DFT results

formula; system; functional; remark; soft-mode fraction of the ionic dielectric constant along a; proportion of the ionic dielectric response along b arising from the soft phonon; soft-mode dielectric strength normalised to the sum over all polar phonons (E ∥ c)
anatase TiO₂ co-doped with 1 Pb and 2 Ta on Ti sites per 16 formula units; lowest-energy configuration found, zero stress, space group P1, axes of the ideal anatase cell with a ≤ b; LDA; "the same calculation in r2SCAN+rVV10 missed its lab check; the cell is polar, so this may be a frozen ferroelectric's response; the gap is narrow, which makes responses unsure"; 0.10; 0.34; 0.13